DFT results

HSE06 ΔSCF on r2SCAN+rVV10 geometries predicts that an F atom (in ClF2; bonded to Cl, and to Zn of the surface) of reacted ClF3 (split into ClF2 (on O and Zn) and F (on Zn)) on clean (10-10) surface of wurtzite ZnO (adsorbate coverage of 0.75 per nm²) (remark: its lab check passed, but had no case like this; other products may be lower; less sure, as electrons probably drifted into a level that the hole pulls down) has a F 1s binding energy (referenced to the vacuum level of the adsorbate-free surface, calibrated to one measured line) of 689.82 eV.